Computed values

compound, space group, functional, result
orthorhombic BaNi2P4, -, r²SCAN, density 5.12 g/cm³; energy above competing phases -29 meV/atom; cohesive energy 4.32 eV/atom; states at Fermi level 0.27 per eV per atom
triclinic Na2IrO4, No. 2, r²SCAN, density 5.37 g/cm³; energy above competing phases 26 meV/atom; cohesive energy 4.20 eV/atom